{"formula": "gaseous BMe2(dmae)", "case": "name: (2-dimethylaminoethoxy)dimethylborane", "xc": "PBE0-D3(BJ)//ωB97X-D3(BJ)", "remark": "not checked against measurements", "vertical ionization energy [eV]": 8.30, "AIE (cation is a loosely bound fragment complex) [eV]": 7.58}
{"formula": "gaseous MoCp(NH2)2", "case": "name: diamido(cyclopentadienyl)molybdenum", "xc": "CCSD(T)//ωB97X-D3(BJ)", "remark": "not checked against measurements; a ground state's spin is unsure; spin-contaminated", "vertical ionization energy [eV]": 6.16}
{"formula": "gaseous CoH(iPr-amd)", "case": "name: (N,N'-diisopropylacetamidinato)hydridocobalt", "xc": "B2GP-PLYP-D3(BJ)//ωB97X-D3(BJ)", "remark": "not checked against measurements; not a one-electron transition, so may not be a spectrum's first strong band", "vertical ionization energy [eV]": 7.57}
{"formula": "gaseous CrO2(OiPr)2", "case": "name: diisopropoxodioxochromium", "xc": "PBE0-D3(BJ)//ωB97X-D3(BJ)", "remark": "not checked against measurements; the double hybrid and the other functionals disagree", "vertical ionization energy [eV]": 9.86, "VEA [eV]": 1.78, "adiabatic EA [eV]": 2.62, "first VDE of the corresponding monoanion [eV]": 3.41}
{"formula": "gaseous ScCl2(NEt2)", "case": "name: dichloro(diethylamido)scandium", "xc": "CCSD(T)//ωB97X-D3(BJ)", "remark": "not checked against measurements", "vertical ionization energy [eV]": 8.49, "adiabatic ionisation potential (AIP) [eV]": 7.95, "VEA [eV]": 0.17, "adiabatic EA [eV]": 0.96, "first VDE of the corresponding monoanion [eV]": 1.26}
{"formula": "gaseous PMe2(OiPr)", "case": "name: isopropoxydimethylphosphine", "xc": "B2GP-PLYP-D3(BJ)//ωB97X-D3(BJ)", "remark": "not checked against measurements", "vertical ionization energy [eV]": 8.39, "adiabatic ionisation potential (AIP) [eV]": 7.45}
{"formula": "gaseous GaCl2(NC4H8)", "case": "name: dichloro(pyrrolidino)gallium", "xc": "CCSD(T)//ωB97X-D3(BJ)", "vertical ionization energy [eV]": 8.80}
{"formula": "gaseous GeCl2(PMe3)", "case": "name: dichloro(trimethylphosphine)germanium", "xc": "CCSD(T)//ωB97X-D3(BJ)", "remark": "not checked against measurements", "vertical ionization energy [eV]": 8.44, "adiabatic ionisation potential (AIP) [eV]": 7.81, "adiabatic EA [eV]": 0.59, "first VDE of the corresponding monoanion [eV]": 2.27}
{"formula": "gaseous Co(CO)2(NO)(NMe3)", "case": "name: dicarbonyl(nitrosyl)(trimethylamine)cobalt", "xc": "PBE0-D3(BJ)//ωB97X-D3(BJ)", "remark": "not checked against measurements", "vertical ionization energy [eV]": 7.22, "adiabatic ionisation potential (AIP) [eV]": 6.74, "adiabatic electron affinity (AEA) with the anion as a loose complex of fragments [eV]": 0.71, "vertical detachment energy of the anion (weakly bound fragments) [eV]": 1.68}
{"formula": "gaseous Ge(OH)(OtBu)", "case": "name: (tert-butoxo)(hydroxo)germanium", "xc": "CCSD(T)//ωB97X-D3(BJ)", "remark": "not checked against measurements", "vertical ionization energy [eV]": 9.53, "adiabatic ionisation potential (AIP) [eV]": 9.08, "adiabatic EA [eV]": 0.13, "first VDE of the corresponding monoanion [eV]": 0.59}
{"formula": "gaseous GeH3(NHtBu)", "case": "name: (tert-butylamino)germane", "xc": "CCSD(T)//ωB97X-D3(BJ)", "remark": "not checked against measurements", "vertical ionization energy [eV]": 8.64, "adiabatic ionisation potential (AIP) [eV]": 8.08}
{"formula": "gaseous Pt(CO)2(thf)", "case": "name: dicarbonyl(tetrahydrofuran)platinum", "xc": "r²SCAN-D4//ωB97X-D3(BJ)", "remark": "not checked against measurements", "vertical ionization energy [eV]": 8.33, "adiabatic ionisation potential (AIP) [eV]": 7.46, "VEA [eV]": 0.45, "adiabatic electron affinity (AEA) with the anion as a loose complex of fragments [eV]": 1.12, "vertical detachment energy of the anion (weakly bound fragments) [eV]": 1.46}
{"formula": "gaseous Ge(OEt)2", "case": "name: diethoxogermanium", "xc": "CCSD(T)//ωB97X-D3(BJ)", "remark": "not checked against measurements", "vertical ionization energy [eV]": 9.64, "IE_ad (rearranged cation structure) [eV]": 8.72, "adiabatic EA [eV]": 0.24, "first VDE of the corresponding monoanion [eV]": 0.81}
{"formula": "gaseous CoCl2(thf)", "case": "name: dichloro(tetrahydrofuran)cobalt", "xc": "r²SCAN-D4//ωB97X-D3(BJ)", "remark": "not checked against measurements", "vertical ionization energy [eV]": 8.52, "adiabatic ionisation potential (AIP) [eV]": 8.09, "VEA [eV]": 1.37, "adiabatic electron affinity (AEA) with the anion as a loose complex of fragments [eV]": 1.85, "vertical detachment energy of the anion (weakly bound fragments) [eV]": 3.04}
{"formula": "gaseous GaMe2(iPr-amd)", "case": "name: (N,N'-diisopropylacetamidinato)dimethylgallium", "xc": "B2GP-PLYP-D3(BJ)//ωB97X-D3(BJ)", "remark": "not checked against measurements", "vertical ionization energy [eV]": 7.60, "adiabatic ionisation potential (AIP) [eV]": 7.31}
{"formula": "gaseous Mg(tBu)2", "case": "name: bis(tert-butyl)magnesium", "xc": "B2GP-PLYP-D3(BJ)//ωB97X-D3(BJ)", "remark": "not checked against measurements", "vertical ionization energy [eV]": 7.18, "adiabatic ionisation potential (AIP) [eV]": 6.77, "adiabatic EA [eV]": 0.39, "first VDE of the corresponding monoanion [eV]": 0.77}